DFT results

PET-OMAD-S (machine-learned potential) predicts that VW3CN3 [P-6m2, no. 187] has a GH of 191.7 GPa, a VRH Young's modulus of 487.9 GPa, an elastic stiffness c11 of 578.2 GPa, an elastic stiffness c12 of 214.8 GPa, an elastic stiffness c13 of 231.7 GPa and an elastic stiffness c33 of 725.0 GPa. r2SCAN meta-GGA predicts that TiNb2AlC2 [P63/mmc, no. 194] has a D_calc of 6.028 g/cm3, an average nearest-neighbor distance ⟨dNN⟩ of 2.282 angstrom, a length of lattice vector a of 3.097 angstrom, a cell parameter along the c axis of 18.89 angstrom and an average distance from the Nb site to its 3 nearest neighbors of 2.157 angstrom.